{"compound": "C vacancy near the interface of nitrided SiO2 on the polar faces of 4H-SiC", "system": "0.8 Å into the 4H-SiC from interface 2, the C face, (000-1), of 4H-SiC against nitrided SiO2, at a site bonded to 1 O + 3 Si", "method": "TASK", "remark": "one site in one model; one charge is only metastable; the same calculation in HSE06 missed its lab check", "defect level (0/-1) above E_V of 4H-SiC [eV]": 3.27, "defect level (-1/-2) above E_V of 4H-SiC [eV]": 3.14}